First-principles data

crystal, space group, case, theory, remark, result
GeTe (germanium telluride), -, "two-dimensional crystal, in-plane strain: +2%, biaxial", PBEsol, without LO-TO splitting, ω_max(Γ) 199 cm⁻¹
C3Si, P-4m2, -, PBE, -, atomic volume 8.1 Å3/atom
monoclinic WSeS (tungsten sulfoselenide), Cm, +2% (001) biaxial strain, PBE+D3(BJ), -, elastic strain energy 11.53 meV/atom; half-trace of the in-plane stress tensor (compression negative) 4.877 GPa
tetragonal AgNaSe, P4/nmm, -, revPBE, -, lowest ω_opt(Γ) (< 0 if imaginary) 62.14 cm⁻¹